Ge3Hg3Se5Te (space group #12); DFT (PBEsol); calculated band gap 0.00 eV
ordered W0.5Mo0.5S1.25Te0.75 (space group #156), uniaxially strained by -1.6% along [11-20]; r²SCAN+D3(BJ); energy relative to the unstrained cell 3.331 meV/atom; uniaxial stress, positive in tension -3.251 GPa
LiZn2SbSe4 (space group #121); MACE-MPA-0 (machine-learned potential); elastic constant C11 47.48 GPa; elastic constant C12 31.06 GPa; elastic constant C13 30.34 GPa; elastic constant C33 52.75 GPa; elastic constant C44 -5.51 GPa
Cu2CdGeSe4 (space group #39); r2SCAN meta-GGA; volume 23.2 Å³/atom
SrMg2NiF8 (space group P2/m), spins parallel; mTASK; net moment 0.17 μB/atom
Cs2KRuC6N6 (space group #225); AM05 (remark: doubtful: it includes the strain energy of another functional's geometry); energy of formation -0.08 eV/atom
Sc4RhCo2Hg (space group #166); PET-OMat-S (machine-learned potential); shear modulus (Hill average) 36.71 GPa; Young's modulus (Hill average) 98.55 GPa; elastic constant C11 152.2 GPa; elastic constant C12 86.94 GPa; elastic constant C13 76.85 GPa; elastic constant C33 152.2 GPa
WFeB2 (space group #62); r2SCAN meta-GGA; lattice constant a 5.215 Å; lattice constant b 3.188 Å; lattice constant c 8.787 Å; density 11.88 g/cm³; mean distance to the nearest neighbour 1.972 Å; shortest distance from Fe to its first shell of neighbours 2.013 Å
Cd7BeS6Se2 (space group #156), +1% (11-20) biaxial strain; HSE06 hybrid DFT; calculated band gap 1.58 eV
VCrP (space group #162); HSE06 hybrid DFT; density of states within about 0.4 eV of the Fermi level 0.356 states/eV per atom
SbCl5 (space group #14); rVV10; mean electron mass 0.72 m_e
SrLa2Al2Ge4 (space group #2), P-1-type ordering; HSE06 hybrid DFT (remark: doubtful: it includes the strain energy of another functional's geometry); energy relative to the Cm order -6.082 meV/atom
SnPbSi4CGe5 (space group R3), +2.4% biaxial strain in the (0001) plane; LAK; density of states within about 0.4 eV of the Fermi level 0.079 states/eV per atom
C28H12F4N4O2S2 (space group #2), under an applied pressure of 1 GPa; r²SCAN+D3(BJ)-ATM; calculated band gap 0.37 eV
CsSe3 (space group #2), uniaxially strained by +2.4% along [001]; HSE06 hybrid DFT; calculated band gap 1.78 eV
wolframite-type ScTaO4 (space group P2/c), -2.4% uniaxial strain along [010]; r2SCAN meta-GGA; calculated smallest direct gap 4.564 eV
NaLi2Rh3S6 (space group #148), uniaxially strained by +1.6% along [0001]; DSH; calculated smallest direct gap 2.572 eV
TaHf7N4 (space group P3m1); r²SCAN+SOC; density of states within about 0.4 eV of the Fermi level 0.522 states/eV per atom
Mg2MoN3 (space group C2/c); SevenNet-l3i5 (machine-learned potential); energy of formation -0.75 eV/atom
NaZn2AlSe4 (space group #121); PET-OMat-S (machine-learned potential); energy of formation -0.84 eV/atom
As (space group Pm-3m); r2SCAN meta-GGA (remark: doubtful: the k-mesh, or the interpolation on it, may be too coarse); reflectance at 589 nm 91.29 %; refractive index at 589 nm 1.195; extinction coefficient at 589 nm 7.075; refractive index at 193 nm 0.689; extinction coefficient at 193 nm 0.665; vs measured: As (grey amorphous): refractive index = 3.35 (at 800 nm)
ordered W0.75Mo0.25O3 (space group #107); DFT (PBEsol) (remark: doubtful: two programs disagree under PBEsol); reflectance at 589 nm 21.86 %; refractive index at 589 nm 2.639; extinction coefficient at 193 nm 0.782
YMnCuP2 (space group #119); MACE-MPA-0 (machine-learned potential) (remark: not the ground state; without LO-TO splitting); top optical phonon 260 cm-1
MgSnF6 (space group #149); PET-MAD-S 1.6 (machine-learned potential); elastic constant C44 54.39 GPa; Poisson's ratio (Hill average) 0.209; longitudinal speed of sound in a polycrystal 4.988 km/s; transverse speed of sound in a polycrystal 3.026 km/s; elastic Debye temperature 429.6 K